Computed values

When neutral V_B in Ba2Pd6AuB in R-3m (40-atom host supercell, chemical potentials taken from the elemental phases) is calculated with r2SCAN+rVV10+SOC (remark: doubtful: it includes the strain energy of another functional's geometry), the E_f is 1.7 eV.
When PtPd3Ni4 in I4/mmm is calculated with PET-OMat-S (machine-learned potential), the formation enthalpy is 0.0 eV per atom.
We ran r²SCAN on Sc3SiSe2 in C2/c and found that its volume per atom is 20 Å³ per atom.
When Hf2TlC in P63/mmc is calculated with HSE06, the calculated band gap is 0.0 eV.
When Ge_Ga in SrCuGa2Al in I-4m2 (sublattice concentration 1/10) is calculated with HSEsol, the D(E) averaged from about 0.4 eV below to about 0.4 eV above E_F is 0.274 states/eV per atom.
We ran vdW-DF3-opt1 on TaMo2Si6 in C2/m and found that its D(E) averaged from about 0.2 eV below to about 0.2 eV above E_F is 0.300 states/eV per atom.
We ran HSE06 on a PdNiIn3(10-10) slab in P-3m1 (thickness t = 7.7 Å) and found that its D(E) averaged from about 0.2 eV below to about 0.2 eV above E_F is 0.351 states/eV per atom.
We ran r²SCAN on a rock-salt PuSb(001) slab (thickness t = 12.3 Å) and found that its work function Φ is 4.1 eV.
We ran HSEsol on a neutral Ga-on-Co antisite in AgCo2GaF8 in Cmmm (24-atom cell) (remark: not the ground state; doubtful: the moment doesn't fit the electron count, so bands are partly filled on this k-mesh) and found that its calculated largest spacing between adjacent energy levels near the Fermi level is 1.295 eV, its calculated energy gap between occupied and unoccupied states is 0.000 eV, its total spin moment per cell is 8.249 μ_B and its largest atomic spin magnetic moment is 2.785 μ_B.
We ran r²SCAN on Y_Sn in NaCl-type SnSe (sublattice concentration 1/16) and found that its unit cell dimension a is 6.025 Å, its mean dopant–neighbour distance over the 6 closest atoms is 2.910 Å and its per-atom volume change ΔV/V_0 is 0.135 %.
When neutral V_In (site 2 of 3) in Ca2AgIn8 in P4/mmm (33 atoms/cell) is calculated with HISS, the D(E) averaged from about 0.4 eV below to about 0.4 eV above E_F is 0.357 states/eV per atom.
When neutral Ta_W in TaNbWMo in Cmm2 (36-atom host supercell, chemical potentials taken from the elemental phases) is calculated with AM05 (remark: doubtful: it includes the strain energy of another functional's geometry), the E_f is -0.1 eV.
When CaAgCu4 in F-43m is calculated with r²SCAN, the unit cell dimension a is 7.109 Å.
When cotunnite-type MnF2 in Pnma is calculated with r²SCAN (remark: not the ground state), the unit cell dimension a is 5.550 Å, the cell parameter along the b axis is 3.464 Å and the lattice constant c is 6.709 Å.
When IrNi6CuAg4 in Imm2 is calculated with r²SCAN (remark: doubtful), the formation enthalpy is 0.3 eV per atom.
We ran mBEEF on Sb substituting for Si (site 1 of 5) in CoNi4Si10 in C2/m (1 in 30) (remark: doubtful: it includes the strain energy of another functional's geometry) and found that its ΔE_sub is 1.7 eV.
We ran r2SCAN+rVV10 on Si_Ga in SrMnGa2Ge in P2/m (sublattice concentration 1/12) and found that its D(E) averaged from about 0.4 eV below to about 0.4 eV above E_F is 0.420 states/eV per atom, its spin polarization P close to the Fermi level is 13.75 %, its total spin moment per cell is 11.1 μ_B and its largest atomic spin magnetic moment is 2.240 μ_B.
When an Y3Sb2Se(11-20) slab in P-3m1 (thickness t = 4.2 Å) is calculated with HSE06, the work function Φ is 3.2 eV.
We ran PBEsol on Rh_Co (6-fold site) in Sc3Co2In4 in P-6 (sublattice concentration 1/6) and found that its ΔE_sub is -1.0 eV.
When Hf2Zr2SeS3Te4 in Cm is calculated with rev-vdW-DF2, the formation enthalpy is -1.2 eV per atom.
When Re_Ta (14-fold site) in Ta2Se in P4/nmm (sublattice concentration 1/16) is calculated with HSE06+D3(BJ), the D(E) averaged from about 0.4 eV below to about 0.4 eV above E_F is 0.462 states/eV per atom.
We ran r²SCAN on Ba2OsH6 in Fm-3m and found that its unit cell dimension a is 8.052 Å.
When Pb_Ag in Pt2AgB in P21/m (sublattice concentration 1/8) is calculated with PBEsol, the D(E) averaged from about 0.4 eV below to about 0.4 eV above E_F is 0.284 states/eV per atom.
We ran PBEsol on a SrOs2O6(10-11) slab in P-31m (thickness t = 10.2 Å) and found that its specific surface energy is 0.8 J m⁻².
We ran MS0 on a RuPdZnGa(110) slab in F-43m (thickness t = 8.5 Å) (remark: doubtful: it includes the strain energy of another functional's geometry) and found that its specific surface energy is 1.8 J m⁻².
We ran rVV10 on SrAs2S6 in P-31m (remark: doubtful: the gap is so narrow that the bands may be inverted) and found that its CBM effective mass is 0.44 mₑ.
When neutral B_Ni in Ni6BSn2 in Fm-3m (36-atom host supercell, chemical potentials taken from the elemental phases) is calculated with PBEsol, the E_f is 1.2 eV.
We ran r²SCAN on MnFePtNi3 in P4mm (remark: doubtful: it includes the strain energy of another functional's geometry) and found that its formation enthalpy is -0.1 eV per atom.
When a Sr2Ca2Bi2S(100) slab in I4/mmm (thickness t = 12.9 Å) is calculated with PBEsol, the calculated band gap is 0.0 eV.
We ran LDA on MnFeNi6 in P4/mmm and found that its D(E) averaged from about 0.4 eV below to about 0.4 eV above E_F is 0.976 states/eV per atom, its spin polarization P close to the Fermi level is -12.46 % and its largest atomic spin magnetic moment is 2.959 μ_B.
When a Ga4AlP3As2(11-20) slab in R3m (thickness t = 3.9 Å) is calculated with r2SCAN+SOC, the valence band maximum below the vacuum level is 5.8 eV.
When neutral Pt_Mg in MgYPt6 in P4/mmm (32-atom host supercell, chemical potentials taken from the elemental phases) is calculated with r²SCAN, the E_f is 2.8 eV.